{"compound": "La2MgHfO6", "space_group": "P21/c", "method": "r²SCAN", "calculated direct band gap with SOC [eV]": 4.99}
{"compound": "B8La9Na3O27", "space_group": "P-62m", "system": "temperature: 600 K", "method": "r²SCAN", "frequency at which the normalised accumulated lattice thermal conductivity for 100 nm crystallites reaches 50% [cm^-1]": 55, "frequency at which the normalised accumulated lattice thermal conductivity for 100 nm crystallites reaches 90% [cm^-1]": 341}
{"compound": "high-temperature La2O6W", "method": "r²SCAN", "remark": "signs depend on the cell's orientation", "piezoelectric constant e15 [C/m2]": 0.23, "piezoelectric constant e24 [C/m2]": -0.10, "piezoelectric constant e31 [C/m2]": 0.48, "piezoelectric constant e32 [C/m2]": 0.41, "piezoelectric constant e33 [C/m2]": -0.08}
{"compound": "GaTe", "space_group": "R-3m", "method": "r²SCAN+rVV10 and r²SCAN", "Fröhlich α (electrons)": 0.226, "e⁻ polaron binding energy [meV]": 5.6, "electron polaron mass [mₑ]": 0.25, "valence-band Fröhlich constant": 0.267, "E_bind of the hole polaron [meV]": 6.7, "polaron-renormalized hole effective mass [mₑ]": 0.24}